Simulation summary

1. SrAgGe in P-6m2: r²SCAN shear modulus 25 GPa, Young's modulus 64 GPa